DFT results

[r²SCAN] TaNbCN in Pmm2, orthorhombic: electronic DOS in a window of about ±0.2 eV centered on the Fermi energy = 0.520 states/eV per atom, mean Fermi velocity ⟨vF⟩ = 3.839 10⁵ m/s, GH = 191.2 GPa, Young's modulus (Voigt–Reuss–Hill average) = 476.5 GPa, ν (Hill average) = 0.246, polycrystalline longitudinal sound velocity = 7.130 km/s
[GFN1-xTB (tight binding)] ZrPtS4, sheet, +1% uniaxial strain in its plane, at right angles to a shortest lattice vector (remark: without LO-TO splitting): top zone-centre optical mode = 308 cm⁻¹
[Stillinger-Weber (force field)] tungsten disulfide, two-dimensional crystal, uniaxial ΔL/L0 = +3.2% along the in-plane direction orthogonal to a shortest lattice vector: lowest optical phonon frequency at Γ (imaginary shown as negative) = 274.5 cm⁻¹
[PBE0@PBE] InGaSe2, two-dimensional crystal, keeping the InGaS2 lattice (remark: doubtful): CBM depth below vacuum = 2.97 eV